{"formula": "hydroxylated α-Al₂O₃(0001) surface with 15.3 bridging OH groups per nm²", "case": "C atom (in a molecule with no bond to the surface; bonded to 3 H and C) of intact adsorbed butanal, coverage 0.73 per nm²", "xc": "r2SCAN ΔSCF on r2SCAN+rVV10 geometries", "remark": "not checked against measurements", "core-level C 1s binding-energy shift (relative to C bonded to 3 H and C in gaseous butanal) [eV]": -0.98, "initial-state part of the C 1s shift (relative to C bonded to 3 H and C in gaseous butanal) [eV]": -0.10, "final-state (screening) part of the C 1s shift (relative to C bonded to 3 H and C in gaseous butanal) [eV]": -0.88}
{"formula": "an extra S atom in amorphous TaN", "case": "in one cell, at the highest saddle of the easiest endless path, with nearby atoms N 1.61, Ta 2.33, Ta 2.34, Ta 2.80 Å away, without zero-point energy", "xc": "DFT-r2SCAN", "remark": "not checked against measurements; the glass itself settled at a saddle, which makes this unsure; one hop may have a higher saddle; for H in metallic glasses such barriers are mostly above the measured ones; a learned potential made the glass", "Ea,perm (per atom, vs. triplet S₂ gas) [eV]": 3.69}
{"formula": "(Si, C)-codoped Al₀.₆₇Sc₀.₃₃N in the layered hexagonal structure (buckling fixed at zero, 4.17% cation and 4.17% anion substitution, respectively)", "case": "stress-free, one quasi-random Al30Sc16Si2C2N46 cell", "xc": "DFT-r2SCAN", "remark": "not checked against measurements", "a-axis lattice constant [angstrom]": 3.423, "lattice constant c [angstrom]": 4.321}
{"formula": "Si₀.₅Ge₀.₅(100)(2×1) surface with one chlorine atom bonded to each end of every dimer", "case": "Si atom (in H8NSi3; bonded to 3 H and N; one of 2 alike) of reacted trisilylamine (split into ClH8NSi3 (with Cl from the slab, with no bond to the surface) and H (on Ge)), coverage 0.82 per nm²", "xc": "HSE06 ΔSCF on r2SCAN+rVV10 geometries", "remark": "not checked against measurements; one random arrangement of the alloy; other products may be lower", "Si 2p3/2 core-level shift with respect to gaseous SiH₃(NSi₂H₆) (its Si bound to 3 H and N) [eV]": -0.85}
{"formula": "fragmentation of surface-bound Ir(CH₂CHCH₂)(CO)₃ into surface-bound Ir(CH₂CHCH₂)(CO)₂ and CO on the (211) face of iridium initially covered by 7.7 CO/nm²", "case": "1.82 nm² cell", "xc": "harmonic transition-state theory on rev-vdW-DF2", "remark": "this method missed its lab check on clean surfaces' barriers; may be too fast, as any rise to the separated fragments isn't counted", "log₁₀ of the reaction probability per gas-surface collision at 300 °C, without blocking by the layer": 0.0}
{"formula": "AlH(CH₃)₂ on the Al/Rh-terminated (110) surface of RhAl at an initial CH₂CHCH₂ coverage of 3.0 nm⁻²", "case": "1.01 nm² cell", "xc": "r2SCAN+rVV10//rev-vdW-DF2", "remark": "the same calculation in rev-vdW-DF2 missed its lab check on clean surfaces; a bond is so stretched that an adsorbate may be little more than its pieces", "change in adsorbate binding energy from the clean surface (positive = weakened, negative = strengthened) [eV]": -0.04}
{"formula": "gas-phase dissociative ionization e⁻ + BMe3(NHMe2) → BMe2(NHMe2)⁺ + CH3 + 2 e⁻", "xc": "PBE0-D3(BJ)//ωB97X-D3(BJ)", "remark": "not checked against measurements", "thermochemical threshold at 0 K [eV]": 8.24}
{"formula": "elementary step *Ti(CH₃)Cl₃ → *Ti(CH₃)Cl₂ + *Cl on the Si/Ti-terminated (131) facet of TiSi₂ (C54 structure, a < b < c)", "xc": "rev-vdW-DF2", "remark": "this method puts whole depositions too far uphill", "reaction energy E_rxn, non-interacting separate adsorbates [eV]": -0.88}
{"formula": "reaction chd* → cyclo[CH2CHCHCHCHCH]* + H* on Ru(0001) precovered with 2.5 acac per nm²", "case": "1.59 nm² cell, acac: acetylacetonate, chd: 1,3-cyclohexadiene", "xc": "rev-vdW-DF2", "r(C···H) of the scissile bond in the transition structure [angstrom]": 1.38, "magnitude of the imaginary frequency at the transition state in the rigid-slab approximation [1/cm]": 483, "q_Bader(ads) at the TS [e]": -0.33}
{"formula": "AlSb", "case": "point defect Cd(Al)", "xc": "r2SCAN+rVV10", "unpaired electron number in the q = 0 state": 1, "unpaired electron number in the q = -1 state": 0.0}
{"formula": "zinc blende ZnO with La on 4.17% of the cation sites and compensating vacancies on 2.08% of the cation sites", "case": "stress-free, one quasi-random Zn45La2O48 cell", "xc": "HSE06 on r2SCAN+rVV10 geometries", "remark": "not checked against measurements", "VBM relative to wurtzite, aligned at the anions [eV]": 0.01, "CBM relative to wurtzite CBM (aligned at the anions) [eV]": -0.11}
{"formula": "zircon-type O₄SiZr", "case": "(La(Zr) + Hᵢ) complex, charge +2, spin 1, about C1 symmetry", "xc": "PBEsol on HSE06 geometries", "remark": "the defect's images may have set the spin's place", "net unpaired spin on all hydrogen atoms combined [electrons]": 0.00, "net unpaired spin on all lanthanum atoms combined [electrons]": 0.02, "net unpaired spin on all oxygen atoms combined [electrons]": 2.03, "net unpaired spin on all silicon atoms combined [electrons]": -0.01, "net unpaired spin on all zirconium atoms combined [electrons]": -0.03}
{"formula": "adsorbate-free W(110)", "case": "C atom (in C2H6In; bonded to 3 H and In; one of 2 alike) of the adsorbed product of the step InMe3 → InMe2* + Me*, coverage 0.88 per nm²", "xc": "r2SCAN ΔSCF on r2SCAN+rVV10 geometries", "remark": "its lab check passed, but had no case like this; the product may have lower forms", "BE(C 1s) relative to the Fermi edge with single-line experimental calibration [eV]": 282.93}
{"formula": "W/o-Hf₀.₅Zr₀.₅O₂/W stack in short circuit ((001)-oriented Pca2_1 film, (110)-oriented metal)", "case": "8 cation planes thick, ordered alloy, bcc W strained to fit the film, abrupt single-domain model, polarization counted from cubic fluorite, with Pt in place of the metal of the electrode's first plane at its top interface, polarized away from the top interface", "xc": "r2SCAN+rVV10", "remark": "not checked against measurements; an electrode reconstructed", "P⊥ (E = 0, mid-film structure, vs. cubic fluorite) [μC cm⁻²]": 52.8, "electric displacement field at the center of the film [μC cm⁻²]": 52.3, "out-of-plane strain at the film center relative to bulk with the same in-plane lattice parameters [%]": -0.1}
{"formula": "HfO2", "sg": "Pca21", "case": "La on Hf's site, charge +2, spin 3/2, about C1 symmetry, nucleus: O with 3 Hf at 2.08 to 2.30 Å and 1 O at 2.26 Å, 2.79 Å from the atom with the most spin", "xc": "PBEsol on HSE06 geometries", "remark": "a lower, rearranged state exists; the ground state is unsure; the defect's images may have set the spin's place; the electron may be partly the host's own", "¹⁷O hyperfine coupling (Axx + Ayy + Azz)/3 [MHz]": -10.1, "A_dip(¹⁷O) (A∥ = A_iso + 2A_dip) [MHz]": -21.5, "e²qQ/h for ¹⁷O [MHz]": -6.22, "integrated spin magnetization in the atom's Voronoi volume [electrons]": 0.420}
{"formula": "cubic InP", "sg": "F4̄3m", "case": "cleavage along the (100) plane, cut between atomic planes 1.48 Å apart, with P outermost on one side and In on the other", "xc": "HSE06 on r2SCAN geometries", "remark": "not checked against measurements; the clean faces are a reconstruction, which may need heat to form; may depend on the slab's thickness", "Griffith work of fracture after relaxation in a 1×1 in-plane cell (both fracture surfaces together) [J m⁻²]": 3.10}